Calculated properties

A Zn atom (bonded to 5 O; 3.56 Å from the defect) at interstitial H (charge -1; as a hydroxyl; nearest metals In at 2.5 Å, In at 2.6 Å, In at 2.8 Å, In at 2.9 Å and In at 3.3 Å) in indium zinc oxide (amorphous, 1 In per 2 Zn) was studied in r2SCAN meta-GGA (remark: not checked against measurements; a learned potential made the glass; metals trap two of the electrons, and in HSE06 such forms are almost never as stable as charge +1; includes a lasting rearrangement of the glass; without the cell's charged background, about 0.2 eV higher per unit of positive charge; with the core hole its sign may differ), where its initial-state Zn 1s binding-energy shift (relative to its element's mean in the defect-free film) equals -0.15 eV and its initial-state Zn 1s binding-energy shift (relative to the same atom without the defect) equals 0.10 eV.
Within r2SCAN meta-GGA, a Zn atom (bonded to 4 O; 2.51 Å from the defect) at two interstitial H from a split H2 (charge 0; as one H on metal and a hydroxyl; the metals nearest to either H are Zn at 1.6 Å, Zn at 2.4 Å, Zn at 2.5 Å, In at 2.6 Å and In at 2.7 Å) in indium zinc oxide (amorphous, 1 In per 5 Zn) (remark: not checked against measurements; a learned potential made the glass; includes a lasting rearrangement of the glass; with the core hole its sign may differ) is found to have an initial-state Zn 1s binding-energy shift (relative to its element's mean in the defect-free film) of 0.01 eV and an initial-state Zn 1s binding-energy shift (relative to the same atom without the defect) of 0.38 eV.
A Zn atom (bonded to 4 O; 3.93 Å from the defect) at an O vacancy holding one H (charge -1; as H on metal; the missing O was bonded to 2 In and 2 Zn; nearest metals In at 2.0 Å, Zn at 2.0 Å, In at 2.1 Å, Zn at 2.3 Å and Ga at 3.4 Å) in amorphous In-Ga-Zn oxide (In:Ga:Zn = 2:1:2) was studied in r2SCAN meta-GGA (remark: not checked against measurements; a learned potential made the glass; it may ionize in a larger cell; metals trap two of the electrons, and in HSE06 such forms are almost never as stable as charge +1; without the cell's charged background, about 0.2 eV higher per unit of positive charge; with the core hole its sign may differ), where its initial-state Zn 1s binding-energy shift (relative to its element's mean in the defect-free film) equals -0.23 eV and its initial-state Zn 1s binding-energy shift (relative to the same atom without the defect) equals -0.06 eV.
A Zn atom (bonded to 4 O; 3.39 Å from the defect) at an O vacancy (charge 0; the missing O was bonded to 1 Ga and 3 Zn; nearest metals Ga at 1.4 Å, Zn at 1.7 Å, Zn at 2.0 Å, Zn at 2.3 Å and Zn at 3.4 Å) in gallium zinc oxide (amorphous, 1 Ga per 5 Zn) was studied in r2SCAN meta-GGA (remark: not checked against measurements; a learned potential made the glass; with the core hole its sign may differ), where its initial-state Zn 1s binding-energy shift (relative to its element's mean in the defect-free film) equals 0.03 eV and its initial-state Zn 1s binding-energy shift (relative to the same atom without the defect) equals 0.42 eV.
Within r2SCAN meta-GGA, a Zn atom (bonded to 5 O; 3.66 Å from the defect) at an O vacancy holding one H (charge +1; as H on metal; the missing O was bonded to 2 In and 2 Zn; nearest metals In at 1.8 Å, In at 2.1 Å, Zn at 2.4 Å, Zn at 2.7 Å and Zn at 2.9 Å) in amorphous In-Ga-Zn-O (In:Ga:Zn = 5:1:6) (remark: not checked against measurements; a learned potential made the glass; includes a lasting rearrangement of the glass; without the cell's charged background, about 0.2 eV higher per unit of positive charge; with the core hole its sign may differ) is found to have an initial-state Zn 1s binding-energy shift (relative to its element's mean in the defect-free film) of -0.66 eV and an initial-state Zn 1s binding-energy shift (relative to the same atom without the defect) of 0.02 eV.
A Zn atom (bonded to 4 O; to 5 O without the defect; 2.47 Å from the defect) at an O vacancy holding two H (charge +2; as one H on metal and a hydroxyl; the missing O was bonded to 4 In; nearest metals In at 2.1 Å, In at 2.3 Å, In at 2.3 Å, In at 2.6 Å and Ga at 3.5 Å) in amorphous In-Ga-Zn-O (In:Ga:Zn = 3:1:2) was studied in r2SCAN meta-GGA (remark: not checked against measurements; a learned potential made the glass; without the cell's charged background, about 0.2 eV higher per unit of positive charge; with the core hole its sign may differ), where its initial-state Zn 1s binding-energy shift (relative to its element's mean in the defect-free film) equals 0.29 eV and its initial-state Zn 1s binding-energy shift (relative to the same atom without the defect) equals 0.32 eV.
Within r2SCAN meta-GGA, a Zn atom (bonded to 4 O; 2.66 Å from the defect) at interstitial H (charge +1; as a hydroxyl; nearest metals Zn at 2.5 Å, In at 2.6 Å, In at 2.6 Å, Zn at 2.7 Å and In at 2.8 Å) in indium zinc oxide (amorphous, 2 In per 1 Zn) (remark: not checked against measurements; a learned potential made the glass; without the cell's charged background, about 0.2 eV higher per unit of positive charge; with the core hole its sign may differ) is found to have an initial-state Zn 1s binding-energy shift (relative to its element's mean in the defect-free film) of 0.01 eV and an initial-state Zn 1s binding-energy shift (relative to the same atom without the defect) of 0.21 eV.
A Zn atom (bonded to 4 O; 2.75 Å from the defect) at interstitial H (charge -1; as a hydroxyl; nearest metals In at 2.5 Å, Zn at 2.7 Å, Zn at 2.7 Å, In at 3.6 Å and Ga at 3.6 Å) in a-InGaZnO4 at a low density of 4.75 g/cm³ was studied in r2SCAN meta-GGA (remark: not checked against measurements; a learned potential made the glass; metals trap two of the electrons, and in HSE06 such forms are almost never as stable as charge +1; without the cell's charged background, about 0.2 eV higher per unit of positive charge; with the core hole its sign may differ), where its initial-state Zn 1s binding-energy shift (relative to its element's mean in the defect-free film) equals 0.31 eV and its initial-state Zn 1s binding-energy shift (relative to the same atom without the defect) equals -0.11 eV.
A Zn atom (bonded to 4 O; 2.76 Å from the defect) at an O vacancy (charge +2; the missing O was bonded to 1 Ga and 3 Zn; nearest metals Zn at 2.0 Å, Zn at 2.5 Å, Zn at 2.8 Å, Zn at 2.8 Å and Ga at 3.0 Å) in amorphous In-Ga-Zn-O (In:Ga:Zn = 1:3:6) was studied in r2SCAN meta-GGA (remark: not checked against measurements; a learned potential made the glass; includes a lasting rearrangement of the glass; without the cell's charged background, about 0.2 eV higher per unit of positive charge; with the core hole its sign may differ), where its initial-state Zn 1s binding-energy shift (relative to its element's mean in the defect-free film) equals 0.71 eV and its initial-state Zn 1s binding-energy shift (relative to the same atom without the defect) equals 0.33 eV.
Within r2SCAN meta-GGA, a Zn atom (neighbours O at 1.97, 2.02, 2.13 and 2.24 Å; H at 1.64 Å; nearest metal Zn at 2.57 Å; 1.64 Å from the defect) at interstitial H (charge -1; as H on metal; nearest metals Zn at 1.6 Å, Zn at 1.7 Å, Zn at 2.3 Å, Zn at 2.5 Å and Ga at 2.9 Å) in gallium zinc oxide (amorphous, 1 Ga per 2 Zn) (remark: not checked against measurements; a learned potential made the glass; usually not the lowest form at this charge; without the cell's charged background, about 0.2 eV higher per unit of positive charge; with the core hole its sign may differ) is found to have an initial-state Zn 1s binding-energy shift (relative to its element's mean in the defect-free film) of 0.26 eV and an initial-state Zn 1s binding-energy shift (relative to the same atom without the defect) of 0.29 eV.